compound; space group; case; theory; remark; result
Ag; R-3m; +3% uniaxial strain along [1-100]; DFT-LDA; doubtful; strain energy per atom 5.465 meV/atom
GeSiN₂O; Cc; uniaxial [010] strain of -2%; GGA-PBEsol; -; "strain energy per atom 2.946 meV/atom; σ_uniaxial (tensile > 0) -3.348 GPa"
rhombohedral silver bismuth selenide; R3̄m; ε_biax = +2.4% in the (112̄0) plane, all other strains zero; GGA-PBE; -; "strain energy per atom 10.03 meV/atom; average in-plane stress (σ_xx + σ_yy)/2 (tensile > 0) 2.511 GPa"
TiVWGe₆; P2; +2.4% uniaxial deformation along [010], cell otherwise fixed; MACE-MPA-0 (machine-learned potential); -; "strain energy per atom 8.885 meV/atom; σ_uniaxial (tensile > 0) 7.447 GPa"
Al7P3As2Sb2; R3m; -4.5% biaxial strain in the (0001) plane; WC; -; "strain energy per atom 46.01 meV/atom; average in-plane stress (σ_xx + σ_yy)/2 (tensile > 0) -6.893 GPa"
Cr₃SnO₈; C2/m; +1.5% (001) biaxial strain; MACE-MPA-0 (machine-learned potential); -; "strain energy per atom 3.266 meV/atom; average in-plane stress (σ_xx + σ_yy)/2 (tensile > 0) 3.245 GPa"
InAg₇O₄; C2/m; +1.5% (001) biaxial strain; GGA-PBEsol; -; "strain energy per atom 0.391 meV/atom; average in-plane stress (σ_xx + σ_yy)/2 (tensile > 0) 0.244 GPa"
Mg₃GaAlO₆; R3m; uniaxial [0001] strain of +1%; MACE-MPA-0 (machine-learned potential); -; "strain energy per atom 0.744 meV/atom; σ_uniaxial (tensile > 0) 2.119 GPa"
ordered Mg₀.₅Zn₀.₅O; P3m1; -2.4% uniaxial deformation along [112̄0], cell otherwise fixed; GGA-PBE; -; "strain energy per atom 4.570 meV/atom; σ_uniaxial (tensile > 0) -4.724 GPa"
Pt₃Cu₂Hg₃; P4mm; +0.5% (001) biaxial strain; PET-MAD-S 1.6 (machine-learned potential); -; "strain energy per atom 0.262 meV/atom; average in-plane stress (σ_xx + σ_yy)/2 (tensile > 0) 0.489 GPa"
MgO (magnesium oxide); Fm3̄m; +1% (001) biaxial strain; CHGNet 0.3.0 (machine-learned potential); -; "strain energy per atom 1.435 meV/atom; average in-plane stress (σ_xx + σ_yy)/2 (tensile > 0) 2.354 GPa"
TaMo2N3; P-3m1; +1.5% biaxial strain in the (10-10) plane; PET-OMat-S (machine-learned potential); -; "strain energy per atom 9.943 meV/atom; average in-plane stress (σ_xx + σ_yy)/2 (tensile > 0) 10.06 GPa"
TiPO₄ (titanium(III) phosphate); Cmcm; ε_biax = +1% in the (010) plane, all other strains zero; GGA-PBEsol; -; "strain energy per atom 1.811 meV/atom; average in-plane stress (σ_xx + σ_yy)/2 (tensile > 0) 3.175 GPa"
ordered Sc₀.₅In₀.₅N; Cm; uniaxial [010] strain of -1.5%; BLYP; -; "strain energy per atom 2.477 meV/atom; σ_uniaxial (tensile > 0) -4.227 GPa"
TaSbO5; Pm; -1.5% biaxial strain in the (001) plane; SevenNet-l3i5 (machine-learned potential); doubtful; "strain energy per atom 7.919 meV/atom; average in-plane stress (σ_xx + σ_yy)/2 (tensile > 0) -5.702 GPa"
ordered ZnSe₀.₅Te₀.₅; Pm; ε_biax = -2.25% in the (001) plane, all other strains zero; PET-OMat-S+D3(BJ) (machine-learned potential); -; "strain energy per atom 10.97 meV/atom; average in-plane stress (σ_xx + σ_yy)/2 (tensile > 0) -3.265 GPa"
Sn₄C₃Ge; R3m; ε_biax = +2.4% in the (0001) plane, all other strains zero; DFT-LDA; doubtful; strain energy per atom 13.71 meV/atom
Sn2GeSi; P3m1; +1.5% biaxial strain in the (0001) plane, other dimensions held; GGA-PBEsol; -; "strain energy per atom 5.237 meV/atom; average in-plane stress (σ_xx + σ_yy)/2 (tensile > 0) 1.959 GPa"
Ta₂O₅ (tantalum pentoxide); Pmmn; +0.75% (001) biaxial strain; HSE06 hybrid DFT; doubtful: it includes the strain energy of another functional's geometry; strain energy per atom 3.145 meV/atom
Hf2ZrTiO8; P-42m; -3% biaxial strain in the (001) plane; SevenNet-l3i5 (machine-learned potential); -; "strain energy per atom 25.07 meV/atom; average in-plane stress (σ_xx + σ_yy)/2 (tensile > 0) -12.53 GPa"
Cs2TeI6; Fm-3m; +1% uniaxial strain along [111]; MACE-MPA-0+D3(BJ) (machine-learned potential); -; "strain energy per atom 0.284 meV/atom; σ_uniaxial (tensile > 0) 0.196 GPa"
CSi₇; Pm; uniaxial [100] strain of -3%; Tersoff (force field); -; "strain energy per atom 10.14 meV/atom; σ_uniaxial (tensile > 0) -6.373 GPa"
ordered MoSe₁.₅Te₀.₅; P3m1; +0.8% (0001) biaxial strain; PBE+D3(BJ); -; "strain energy per atom 1.540 meV/atom; average in-plane stress (σ_xx + σ_yy)/2 (tensile > 0) 1.583 GPa"
In4PAs2Sb; Pm; -1% uniaxial strain along [010]; DFT-LDA; -; "strain energy per atom 0.688 meV/atom; σ_uniaxial (tensile > 0) -0.767 GPa"
Ti2W3; Fmmm; -2.25% biaxial strain in the (010) plane, other dimensions held; EAM (force field); -; "strain energy per atom 26.76 meV/atom; average in-plane stress (σ_xx + σ_yy)/2 (tensile > 0) -12.15 GPa"
Cs₂LiGaH₄F₂; C2/m; uniaxial [001] strain of -1%; GGA-PBEsol; -; "strain energy per atom 0.311 meV/atom; σ_uniaxial (tensile > 0) -0.616 GPa"
low quartz (silica); -; +2.4% uniaxial deformation along [0001], cell otherwise fixed; SevenNet-0+D3(BJ) (machine-learned potential); -; "strain energy per atom 2.193 meV/atom; σ_uniaxial (tensile > 0) 2.307 GPa"
Ga₂CS; R3m; +2% uniaxial deformation along [0001], cell otherwise fixed; AM05; -; "strain energy per atom 2.308 meV/atom; σ_uniaxial (tensile > 0) 2.061 GPa"
Y2ScInN4; P2/m; -0.8% biaxial strain in the (001) plane; PET-OMat-S (machine-learned potential); -; "strain energy per atom 2.027 meV/atom; average in-plane stress (σ_xx + σ_yy)/2 (tensile > 0) -3.027 GPa"
PdSeO₃ (palladium selenite); -; ultrathin sheet, under an in-plane biaxial strain of -1.5%; r2SCAN meta-GGA; doubtful: it includes the strain energy of another functional's geometry; strain energy per atom 2.200 meV/atom
TiSe₂ (titanium diselenide); -; ultrathin sheet, under an in-plane biaxial strain of +3%; PET-MAD-S 1.6 (machine-learned potential); -; "strain energy per atom 16.97 meV/atom; average in-plane stress σ_2D (+ tensile, − compressive) 2.402 N/m"
Cs₄BiTaF₁₂; P3̄m1; uniaxial [11̄00] strain of -3%; GGA-PBE; -; "strain energy per atom 1.655 meV/atom; σ_uniaxial (tensile > 0) -0.594 GPa"